Simulation summary

At the LAK on r2SCAN geometries level, an O atom (bonded to 1 In and 2 Zn; to 1 In and 3 Zn without the defect; 1.77 Å from the defect) at an O vacancy holding two H (charge +2; as one H on metal and a hydroxyl; the missing O was bonded to 3 In and 1 Ga; nearest metals In at 2.1 Å, In at 2.2 Å, Ga at 2.3 Å, In at 2.4 Å and Ga at 3.4 Å) in am-InGaZnO4 (remark: such values missed their lab check; a learned potential made the glass) shows a ¹⁷O quadrupolar coupling constant C_Q of 3.60 MHz.